At the GGA-PBEsol level, cubic AlB₃P₄ (space group P4̄3m) shows an excess enthalpy over a mechanical mixture of F4̄3m AlP and F4̄3m BP of 258.2 meV per atom.

According to vdW-DF-C09, AlBP2 (space group P-4m2) (remark: doubtful: the cell and its end members may not have kept one structure) has an excess enthalpy over a mechanical mixture of F4̄3m AlP and F4̄3m BP of 250.9 meV per atom.

According to GGA-PBE, cubic Al₃BP₄ (space group P4̄3m) has an excess enthalpy over a mechanical mixture of F4̄3m AlP and F4̄3m BP of 161.3 meV per atom.